{"formula": "monoclinic intermetallic Mg₃InGa₃", "sg": "C2/m", "xc": "r²SCAN", "N_5s(EF) of In in states/(eV·In atom)": 0.037, "N_5p(EF) of In in states/(eV·In atom)": 0.33, "N_4s(EF) of Ga in states/(eV·Ga atom)": 0.080, "N_4p(EF) of Ga in states/(eV·Ga atom)": 0.54}
{"formula": "tetragonal Ce₂EuS₂F₄", "sg": "I4/mmm", "xc": "r²SCAN", "N_5d(EF) of Ce in states/(eV·Ce atom)": 0.14, "N_4f(EF) of Ce in states/(eV·Ce atom)": 1.10, "N_5d(EF) of Eu in states/(eV·Eu atom)": 0.004, "N_4f(EF) of Eu in states/(eV·Eu atom)": 4.73, "N_3p(EF) of S in states/(eV·S atom)": 0.007, "N_2p(EF) of F in states/(eV·F atom)": 0.022}
{"formula": "tetragonal intermetallic PdAu₂", "sg": "I4/mmm", "xc": "r²SCAN", "N_4d(EF) of Pd in states/(eV·Pd atom)": 0.49, "N_5d(EF) of Au in states/(eV·Au atom)": 0.11}
{"formula": "cubic nickel thorium chloride (NiTh₆Cl₁₅)", "sg": "Im-3m", "xc": "r2SCAN+rVV10", "N_3d(EF) of Ni in states/(eV·Ni atom)": 0.67, "N_6d(EF) of Th in states/(eV·Th atom)": 0.48, "N_5f(EF) of Th in states/(eV·Th atom)": 0.086, "N_3p(EF) of Cl in states/(eV·Cl atom)": 0.018}
{"formula": "orthorhombic scandium nickel boride (ScNiB₃)", "sg": "Cmcm", "xc": "r²SCAN", "N_3d(EF) of Sc in states/(eV·Sc atom)": 0.23, "N_3d(EF) of Ni in states/(eV·Ni atom)": 0.35, "N_2p(EF) of B in states/(eV·B atom)": 0.10}
{"formula": "rhombohedral intermetallic Pt₄AuZn₁₀", "sg": "R-3m", "xc": "r²SCAN", "N_5d(EF) of Pt in states/(eV·Pt atom)": 0.14, "N_5d(EF) of Au in states/(eV·Au atom)": 0.046, "N_3d(EF) of Zn in states/(eV·Zn atom)": 0.007}
{"formula": "Zr3Ir2CuZnAl2", "sg": "Amm2", "xc": "r²SCAN", "N_4d(EF) of Zr in states/(eV·Zr atom)": 0.53, "N_5d(EF) of Ir in states/(eV·Ir atom)": 0.42, "N_3d(EF) of Cu in states/(eV·Cu atom)": 0.079, "N_3d(EF) of Zn in states/(eV·Zn atom)": 0.008, "N_3p(EF) of Al in states/(eV·Al atom)": 0.32}
{"formula": "tetragonal calcium palladium zinc silicide (Ca₂PdZn₄Si₃)", "sg": "P-4m2", "xc": "r²SCAN", "N_3d(EF) of Ca in states/(eV·Ca atom)": 0.37, "N_4d(EF) of Pd in states/(eV·Pd atom)": 0.18, "N_3d(EF) of Zn in states/(eV·Zn atom)": 0.011, "N_3p(EF) of Si in states/(eV·Si atom)": 0.28}
{"formula": "monoclinic La₆RhSe₃S₂", "sg": "C2/m", "xc": "r2SCAN+rVV10", "N_5d(EF) of La in states/(eV·La atom)": 0.79, "N_4f(EF) of La in states/(eV·La atom)": 0.12, "N_4d(EF) of Rh in states/(eV·Rh atom)": 0.13, "N_4p(EF) of Se in states/(eV·Se atom)": 0.071, "N_3p(EF) of S in states/(eV·S atom)": 0.049}
{"formula": "rhombohedral scandium rhodium silicide (ScRh₃Si₇)", "sg": "R-3c", "xc": "r²SCAN", "N_3d(EF) of Sc in states/(eV·Sc atom)": 0.18, "N_4d(EF) of Rh in states/(eV·Rh atom)": 0.11, "N_3p(EF) of Si in states/(eV·Si atom)": 0.081}
{"formula": "tetragonal intermetallic Mg₂Pt₉Au", "sg": "P4/mmm", "xc": "r²SCAN", "N_5d(EF) of Pt in states/(eV·Pt atom)": 0.92, "N_5d(EF) of Au in states/(eV·Au atom)": 0.24}
{"formula": "tetragonal intermetallic Hf₄VIr₃", "sg": "I4/mmm", "xc": "r²SCAN", "N_5d(EF) of Hf in states/(eV·Hf atom)": 0.44, "N_3d(EF) of V in states/(eV·V atom)": 1.25, "N_5d(EF) of Ir in states/(eV·Ir atom)": 0.36}
{"formula": "monoclinic intermetallic Nb₂Pd₄Pt", "sg": "C2/m", "xc": "r²SCAN", "N_4d(EF) of Nb in states/(eV·Nb atom)": 1.43, "N_4d(EF) of Pd in states/(eV·Pd atom)": 0.31, "N_5d(EF) of Pt in states/(eV·Pt atom)": 0.36}
{"formula": "monoclinic intermetallic Sc₃ZrRh", "sg": "C2/m", "xc": "r²SCAN", "N_3d(EF) of Sc in states/(eV·Sc atom)": 0.81, "N_4d(EF) of Zr in states/(eV·Zr atom)": 1.33, "N_4d(EF) of Rh in states/(eV·Rh atom)": 0.25}
{"formula": "orthorhombic Cs₂CoBr₄Cl₂", "sg": "Immm", "xc": "r2SCAN+U+rVV10", "N_3d(EF) of Co in states/(eV·Co atom)": 0.15, "N_4p(EF) of Br in states/(eV·Br atom)": 0.62, "N_3p(EF) of Cl in states/(eV·Cl atom)": 0.085}
{"formula": "Au8Zn2Sb", "sg": "C2/m", "xc": "r²SCAN", "N_5d(EF) of Au in states/(eV·Au atom)": 0.070, "N_3d(EF) of Zn in states/(eV·Zn atom)": 0.005, "N_5s(EF) of Sb in states/(eV·Sb atom)": 0.049, "N_5p(EF) of Sb in states/(eV·Sb atom)": 0.55}
{"formula": "tetragonal intermetallic La₅Au₄Ga", "sg": "P4/mmm", "xc": "r²SCAN", "N_5d(EF) of La in states/(eV·La atom)": 0.89, "N_4f(EF) of La in states/(eV·La atom)": 0.11, "N_5d(EF) of Au in states/(eV·Au atom)": 0.081, "N_4s(EF) of Ga in states/(eV·Ga atom)": 0.034, "N_4p(EF) of Ga in states/(eV·Ga atom)": 0.32}
{"formula": "orthorhombic yttrium zinc silicide (Y₃ZnSi₃)", "sg": "Imm2", "xc": "r²SCAN", "N_4d(EF) of Y in states/(eV·Y atom)": 0.73, "N_3d(EF) of Zn in states/(eV·Zn atom)": 0.015, "N_3p(EF) of Si in states/(eV·Si atom)": 0.13}
{"formula": "tetragonal intermetallic HfZr₂Bi", "sg": "I-4", "xc": "r²SCAN", "N_5d(EF) of Hf in states/(eV·Hf atom)": 0.72, "N_4d(EF) of Zr in states/(eV·Zr atom)": 0.61, "N_6s(EF) of Bi in states/(eV·Bi atom)": 0.010, "N_6p(EF) of Bi in states/(eV·Bi atom)": 0.075}
{"formula": "cubic scandium magnesium carbide (Sc₆Mg₂C)", "sg": "Fm-3m", "xc": "r²SCAN", "N_3d(EF) of Sc in states/(eV·Sc atom)": 1.19, "N_2p(EF) of C in states/(eV·C atom)": 0.012}
{"formula": "Sr3Mg4Sn4", "sg": "Immm", "xc": "r²SCAN", "N_4d(EF) of Sr in states/(eV·Sr atom)": 0.17, "N_5s(EF) of Sn in states/(eV·Sn atom)": 0.013, "N_5p(EF) of Sn in states/(eV·Sn atom)": 0.15}
{"formula": "LaCoCu", "sg": "P21/c", "xc": "r²SCAN", "N_5d(EF) of La in states/(eV·La atom)": 0.70, "N_4f(EF) of La in states/(eV·La atom)": 0.076, "N_3d(EF) of Co in states/(eV·Co atom)": 0.86, "N_3d(EF) of Cu in states/(eV·Cu atom)": 0.10}
{"formula": "triclinic EuNp(PO₄)₂", "sg": "P-1", "xc": "r2SCAN+U", "N_5d(EF) of Eu in states/(eV·Eu atom)": 0.015, "N_4f(EF) of Eu in states/(eV·Eu atom)": 4.83, "N_6d(EF) of Np in states/(eV·Np atom)": 0.036, "N_5f(EF) of Np in states/(eV·Np atom)": 4.33, "N_3p(EF) of P in states/(eV·P atom)": 0.007, "N_2p(EF) of O in states/(eV·O atom)": 0.047}
{"formula": "tetragonal MoO₂", "xc": "r2SCAN+U", "N_4d(EF) of Mo in states/(eV·Mo atom)": 0.17, "N_2p(EF) of O in states/(eV·O atom)": 0.053}
{"formula": "orthorhombic titanium manganese boride (TiMn₂B₄)", "sg": "Immm", "xc": "r²SCAN", "N_3d(EF) of Ti in states/(eV·Ti atom)": 0.47, "N_3d(EF) of Mn in states/(eV·Mn atom)": 0.52, "N_2p(EF) of B in states/(eV·B atom)": 0.071}
{"formula": "orthorhombic intermetallic Ca₃MgAu₃", "sg": "Cmcm", "xc": "r²SCAN", "N_3d(EF) of Ca in states/(eV·Ca atom)": 0.49, "N_5d(EF) of Au in states/(eV·Au atom)": 0.044}
{"formula": "tetragonal calcium nickel palladium nitride (Ca₂NiPdN)", "sg": "P4/mmm", "xc": "r²SCAN", "N_3d(EF) of Ca in states/(eV·Ca atom)": 0.15, "N_3d(EF) of Ni in states/(eV·Ni atom)": 0.83, "N_4d(EF) of Pd in states/(eV·Pd atom)": 0.050, "N_2p(EF) of N in states/(eV·N atom)": 0.47}
{"formula": "La2Pd4AgSi3", "sg": "P-4m2", "xc": "r²SCAN", "N_5d(EF) of La in states/(eV·La atom)": 0.72, "N_4f(EF) of La in states/(eV·La atom)": 0.084, "N_4d(EF) of Pd in states/(eV·Pd atom)": 0.28, "N_4d(EF) of Ag in states/(eV·Ag atom)": 0.079, "N_3p(EF) of Si in states/(eV·Si atom)": 0.58}
{"formula": "tetragonal intermetallic PrMgSn", "sg": "I4/mmm", "xc": "r²SCAN", "N_5d(EF) of Pr in states/(eV·Pr atom)": 0.83, "N_5s(EF) of Sn in states/(eV·Sn atom)": 0.011, "N_5p(EF) of Sn in states/(eV·Sn atom)": 0.27}
{"formula": "monoclinic silver magnesium palladium oxide (Ag₄MgPd₃O₈)", "sg": "C2/m", "xc": "r²SCAN", "N_4d(EF) of Ag in states/(eV·Ag atom)": 0.048, "N_4d(EF) of Pd in states/(eV·Pd atom)": 0.61, "N_2p(EF) of O in states/(eV·O atom)": 0.19}
{"formula": "orthorhombic cesium ytterbium cobalt sulfide (CsYbCoS₃)", "sg": "Cmcm", "xc": "r2SCAN+rVV10", "N_5d(EF) of Yb in states/(eV·Yb atom)": 0.023, "N_4f(EF) of Yb in states/(eV·Yb atom)": 1.97, "N_3d(EF) of Co in states/(eV·Co atom)": 0.39, "N_3p(EF) of S in states/(eV·S atom)": 0.21}
{"formula": "tetragonal intermetallic ScCu₈Zn₄", "sg": "I4/mmm", "xc": "r²SCAN", "N_3d(EF) of Sc in states/(eV·Sc atom)": 1.09, "N_3d(EF) of Cu in states/(eV·Cu atom)": 0.090, "N_3d(EF) of Zn in states/(eV·Zn atom)": 0.010}